Computed values

Crystal; Space group; Case; Method; Remark; Result
orthorhombic GaAl6P4As3; Imm2; neutral antisite Ga on the P sublattice (site 2 of 2), 28-atom cell; optPBE-vdW; doubtful; "total spin moment per cell 0.500 μ_B; max. atomic spin moment m_s 0.087 μ_B"
orthorhombic PtPd2Cu; Cmcm; -; PET-OMAD-S (machine-learned potential); -; bulk modulus B 197 GPa
rhombohedral In6Sn; R-3; Cd-on-Sn substitution, 1 in 5; PBEsol; doubtful; substitutional energy 0.07 eV
Sr3In2As4; C2/m; -; HSE12s; -; calculated lowest direct bandgap 0.999 eV
monoclinic Au5Zn2; C2/c; (001) surface, 3.7 Å film; SevenNet-0 (machine-learned potential); -; E_surf 0.81 J/m2
L12 TiPt3; Pm-3m; -; SCAN; doubtful: the average over energy may be far from the value at the Fermi level itself, and can even change the other way; electronic density of states near the Fermi level (within about 0.4 eV) 0.616 states/eV per atom
orthorhombic LuB2C; Pbam; -; MS1; -; electronic density of states near the Fermi level (within about 0.4 eV) 0.176 states/eV per atom
orthorhombic molybdenum diphosphide (MoP2); Cmc2_1; vanadium-on-Mo substitution, 1 in 12; HSE06; -; electronic density of states near the Fermi level (within about 0.4 eV) 0.155 states/eV per atom
Ti2SbTe2; R-3m; neutral Sb interstitial, 35-atom cell, from the pure elements; r2SCAN+D3(BJ)+SOC; doubtful: it includes the strain energy of another functional's geometry; defect formation energy 2.23 eV
trigonal Mo2PtC; P-3m1; (10-10) surface, 5.0 Å film; r²SCAN; doubtful; electronic density of states near the Fermi level (within about 0.2 eV) 0.723 states/eV per atom
trigonal LaYZn2In2; P-3m1; (11-20) surface, 7.0 Å film; HSE06; -; electronic density of states near the Fermi level (within about 0.2 eV) 0.748 states/eV per atom
trigonal ordered Sc0.5Al0.5N; P3m1; (11-20) surface, 5.0 Å film; r²SCAN; -; valence band maximum below the vacuum level 4.46 eV